- wurtzite BeO (P63mc): GGA-PBEsol static εr 7; vs measured: static permittivity = 6.6 (microwave)
- LiNbO3-type ZnTiO3: r²SCANh theoretical bandgap 4.2 eV; vs measured: ZnTiO3 (R-3): band gap = 3.1 eV
- tetragonal In2Al2P3As (#115): r²SCAN mass per unit volume 3.972 g cm⁻³, average distance from each atom to its closest neighbor 2.461 Å, length of lattice vector a 4.050 Å, lattice parameter c 11.50 Å, Al-site bond length averaged over the 4 nearest neighbours 2.404 Å
- tetragonal ZnAl2SiP4 (#121): HSE mass per unit volume 2.841 g cm⁻³, average distance from each atom to its closest neighbor 2.300 Å, length of lattice vector a 5.443 Å, lattice parameter c 10.70 Å, Al-site bond length averaged over the 4 nearest neighbours 2.363 Å
- trigonal Be2CdZn3Te6 (#156): GGA-PBEsol average volume per atom 27 A^3/atom
- AlBP2 (Pmn21): GGA-PBEsol average volume per atom 16 A^3/atom
- cubic Ca3GaO (#221), (001)-plane biaxial strain: +1.6%: GGA-PBEsol (remark: doubtful) lowest zone-center optical phonon frequency (negative if imaginary) 102.8 cm-1
- rhombohedral Ga3Al2AsSb4 (#160): PET-OMAD-S (machine-learned potential) elastic modulus C44 25.24 GPa, Poisson's ratio νH in the Hill approximation 0.268, empirically predicted hardness HV 4.287 GPa, longitudinal wave velocity of the polycrystalline aggregate 4.247 km/s, vt (polycrystal) 2.392 km/s, θD^el 262.1 K
- Ta5Ti3C4 (Cm): MACE-MPA-0 (machine-learned potential) formation energy from the elements -0.7 eV/atom
- orthorhombic Al3PAs2 (#44): r²SCAN bulk modulus B 81 GPa
- tetragonal Pd2AgGa (#139): DFT-LDA (remark: doubtful: it includes the strain energy of another functional's geometry) formation energy from the elements -0.4 eV/atom
- monoclinic Au4SnSiBi4 (#6), (001)-plane biaxial strain: +0.75%: HSE average volume per atom 26 A^3/atom